Relaxed structures from a DFT study of OH adsorbed on bare NiO(100)

They can include metastable forms and reference structures, such as a clean host or a free molecule. Learned potentials proposed many of the starting structures, and made any amorphous part.

A slab (HNi48O49, net moment 1 μB), relaxed in r2SCAN+rVV10 with the first 32 atoms held:
98
Lattice="11.7369 0 0 0 11.7369 0 0 0 21" pbc="T T F"
O 1.479 1.464 5
O 4.413 1.464 5
O 7.348 1.464 5
O 10.282 1.464 5
Ni 0.016 2.931 5.016
Ni 2.951 2.931 5.016
Ni 5.885 2.931 5.016
Ni 8.819 2.931 5.016
O 1.479 4.398 5
O 4.413 4.398 5
O 7.348 4.398 5
O 10.282 4.398 5
Ni 0.016 5.865 5.016
Ni 2.951 5.865 5.016
Ni 5.885 5.865 5.016
Ni 8.819 5.865 5.016
O 1.479 7.332 5
O 4.413 7.332 5
O 7.348 7.332 5
O 10.282 7.332 5
Ni 0.016 8.799 5.016
Ni 2.951 8.799 5.016
Ni 5.885 8.799 5.016
Ni 8.819 8.799 5.016
O 1.479 10.266 5
O 4.413 10.266 5
O 7.348 10.266 5
O 10.282 10.266 5
Ni 0.016 11.733 5.016
Ni 2.951 11.733 5.016
Ni 5.885 11.733 5.016
Ni 8.819 11.733 5.016
Ni 1.477 4.385 7.045
Ni 1.474 1.472 7.069
Ni 4.385 1.475 7.05
Ni 7.328 1.466 7.056
Ni 10.266 1.462 7.057
O 2.927 2.929 7.075
O 5.87 2.934 7.058
O 8.8 2.931 7.061
O 11.73 2.929 7.055
Ni 4.388 4.389 7.065
Ni 7.33 4.399 7.058
Ni 10.268 4.398 7.057
O 0.001 5.861 7.056
O 2.93 5.87 7.056
O 5.868 5.869 7.058
O 8.802 5.865 7.06
Ni 1.465 7.33 7.057
Ni 4.399 7.332 7.057
Ni 7.332 7.333 7.058
Ni 10.268 7.331 7.058
O 2.93 8.799 7.061
O 5.865 8.801 7.059
O 8.8 8.799 7.06
O 11.733 8.797 7.06
Ni 1.461 10.267 7.058
Ni 4.397 10.27 7.057
Ni 7.331 10.267 7.057
Ni 10.266 10.266 7.059
O 2.925 11.728 7.056
O 5.865 11.733 7.053
O 8.797 11.734 7.059
O 11.731 11.733 7.06
Ni 2.902 0.009 9.094
Ni 5.837 0.006 9.092
O 1.421 1.443 9.127
O 4.379 1.459 9.053
O 7.293 1.455 9.113
O 10.238 1.468 9.118
Ni 5.831 2.945 9.103
Ni 8.775 2.931 9.1
Ni 11.713 2.918 9.091
O 1.468 4.382 9.058
O 4.406 4.43 9.1
O 7.326 4.395 9.117
O 10.274 4.405 9.114
Ni 2.927 5.862 9.099
Ni 5.85 5.871 9.103
Ni 8.783 5.864 9.102
Ni 11.723 5.857 9.096
O 1.44 7.312 9.114
O 4.381 7.348 9.116
O 7.322 7.338 9.118
O 10.262 7.322 9.115
Ni 2.911 8.8 9.101
Ni 5.846 8.804 9.101
Ni 8.78 8.799 9.101
Ni 11.715 8.796 9.102
O 1.451 10.256 9.119
O 4.393 10.288 9.111
O 7.306 10.276 9.115
O 10.246 10.261 9.118
Ni 8.772 11.735 9.102
Ni 11.708 11.728 9.102
Ni 2.904 2.961 9.368
O 3.025 2.925 11.182
H 2.37 2.313 11.539

A slab (HNi48O49, net moment 1 μB), relaxed in r2SCAN+rVV10 with the first 32 atoms held:
98
Lattice="11.7369 0 0 0 11.7369 0 0 0 21" pbc="T T F"
O 1.479 1.464 5
O 4.413 1.464 5
O 7.348 1.464 5
O 10.282 1.464 5
Ni 0.016 2.931 5.016
Ni 2.951 2.931 5.016
Ni 5.885 2.931 5.016
Ni 8.819 2.931 5.016
O 1.479 4.398 5
O 4.413 4.398 5
O 7.348 4.398 5
O 10.282 4.398 5
Ni 0.016 5.865 5.016
Ni 2.951 5.865 5.016
Ni 5.885 5.865 5.016
Ni 8.819 5.865 5.016
O 1.479 7.332 5
O 4.413 7.332 5
O 7.348 7.332 5
O 10.282 7.332 5
Ni 0.016 8.799 5.016
Ni 2.951 8.799 5.016
Ni 5.885 8.799 5.016
Ni 8.819 8.799 5.016
O 1.479 10.266 5
O 4.413 10.266 5
O 7.348 10.266 5
O 10.282 10.266 5
Ni 0.016 11.733 5.016
Ni 2.951 11.733 5.016
Ni 5.885 11.733 5.016
Ni 8.819 11.733 5.016
Ni 7.346 7.345 7.046
O 8.793 0.002 7.055
Ni 1.463 1.463 7.057
Ni 4.397 1.464 7.058
Ni 7.33 1.463 7.058
Ni 10.265 1.46 7.057
O 2.932 2.931 7.06
O 5.865 2.933 7.059
O 8.798 2.931 7.061
O 11.733 2.929 7.059
Ni 1.464 4.397 7.058
Ni 4.399 4.399 7.058
Ni 7.333 4.4 7.057
Ni 10.268 4.398 7.057
O -0.001 5.861 7.059
O 2.934 5.865 7.06
O 5.869 5.869 7.056
O 8.798 5.86 7.056
Ni 1.462 7.33 7.058
Ni 4.4 7.332 7.057
Ni 10.256 7.341 7.066
O 0.001 8.796 7.058
O 2.931 8.799 7.061
O 5.862 8.801 7.055
O 8.795 8.801 7.074
Ni 1.459 10.264 7.056
Ni 4.397 10.268 7.057
Ni 7.342 10.258 7.069
Ni 10.253 10.254 7.05
O 2.929 11.733 7.059
O 5.863 11.734 7.06
O 11.734 11.734 7.053
Ni 5.839 0.002 9.103
O 10.262 1.442 9.111
O 1.437 1.453 9.115
O 4.377 1.469 9.118
O 7.319 1.474 9.119
Ni 2.911 2.931 9.101
Ni 5.846 2.934 9.102
Ni 8.779 2.929 9.101
Ni 11.715 2.926 9.102
O 1.454 4.392 9.118
O 4.394 4.408 9.115
O 7.308 4.418 9.114
O 10.249 4.382 9.117
Ni 2.914 5.866 9.102
Ni 5.854 5.873 9.096
Ni 8.795 5.868 9.1
Ni 11.718 5.859 9.103
O 1.457 7.335 9.117
O 4.405 7.325 9.114
O 7.337 7.348 9.058
O 10.274 7.301 9.1
Ni 2.906 8.799 9.1
Ni 5.845 8.812 9.092
Ni 11.7 8.785 9.103
O 1.424 10.275 9.113
O 4.37 10.262 9.118
O 7.29 10.287 9.127
O 10.248 10.272 9.053
Ni 2.904 11.732 9.102
Ni 8.77 11.721 9.094
Ni 11.706 11.724 9.092
Ni 8.773 8.77 9.37
O 8.893 8.808 11.184
H 8.238 9.423 11.538

A slab (HNi48O49, net moment 1 μB), relaxed in r2SCAN+rVV10 with the first 32 atoms held:
98
Lattice="11.7369 0 0 0 11.7369 0 0 0 21" pbc="T T F"
O 1.479 1.464 5
O 4.413 1.464 5
O 7.348 1.464 5
O 10.282 1.464 5
Ni 0.016 2.931 5.016
Ni 2.951 2.931 5.016
Ni 5.885 2.931 5.016
Ni 8.819 2.931 5.016
O 1.479 4.398 5
O 4.413 4.398 5
O 7.348 4.398 5
O 10.282 4.398 5
Ni 0.016 5.865 5.016
Ni 2.951 5.865 5.016
Ni 5.885 5.865 5.016
Ni 8.819 5.865 5.016
O 1.479 7.332 5
O 4.413 7.332 5
O 7.348 7.332 5
O 10.282 7.332 5
Ni 0.016 8.799 5.016
Ni 2.951 8.799 5.016
Ni 5.885 8.799 5.016
Ni 8.819 8.799 5.016
O 1.479 10.266 5
O 4.413 10.266 5
O 7.348 10.266 5
O 10.282 10.266 5
Ni 0.016 11.733 5.016
Ni 2.951 11.733 5.016
Ni 5.885 11.733 5.016
Ni 8.819 11.733 5.016
Ni 10.26 4.404 7.049
O 8.805 0.002 7.063
Ni 1.47 1.459 7.052
Ni 4.399 1.462 7.059
Ni 7.333 1.466 7.059
Ni 10.269 1.467 7.06
O 2.936 2.929 7.056
O 5.865 2.93 7.06
O 8.794 2.928 7.054
O 11.729 2.93 7.148
Ni 1.462 4.396 7.053
Ni 4.396 4.395 7.06
Ni 7.33 4.399 7.058
O 2.929 5.862 7.059
O 5.861 5.865 7.059
O 8.788 5.874 7.052
O 11.731 5.871 7.056
Ni 1.461 7.329 7.06
Ni 4.396 7.33 7.058
Ni 7.329 7.335 7.059
Ni 10.265 7.334 7.059
O 2.931 8.795 7.059
O 5.866 8.8 7.059
O 8.799 8.803 7.06
O 11.733 8.799 7.06
Ni 1.466 10.263 7.058
Ni 4.401 10.263 7.059
Ni 7.334 10.268 7.059
Ni 10.268 10.267 7.06
O 2.939 11.724 7.052
O 5.869 11.733 7.06
O 11.732 11.729 7.055
Ni 11.735 0.002 9.098
O 1.48 1.428 9.064
O 4.392 1.461 9.116
O 7.336 1.464 9.12
O 10.301 1.514 9.111
Ni 2.898 2.918 9.106
Ni 5.843 2.93 9.104
Ni 8.787 2.949 9.097
O 1.414 4.362 9.07
O 4.367 4.396 9.118
O 7.305 4.398 9.114
O 10.213 4.427 9.062
Ni 11.701 5.848 9.106
Ni 2.909 5.86 9.104
Ni 5.839 5.863 9.103
Ni 8.771 5.874 9.098
O 1.448 7.315 9.118
O 4.376 7.326 9.116
O 7.309 7.339 9.118
O 10.248 7.341 9.115
Ni 2.91 8.791 9.103
Ni 5.845 8.797 9.103
Ni 8.781 8.802 9.104
Ni 11.714 8.795 9.104
O 1.451 10.254 9.114
O 4.391 10.258 9.118
O 7.324 10.272 9.117
O 10.252 10.285 9.119
Ni 2.922 11.722 9.098
Ni 5.849 11.734 9.103
Ni 8.776 11.732 9.101
Ni 11.725 2.934 9.171
O 0.021 2.967 10.963
H 11.1 2.314 11.235
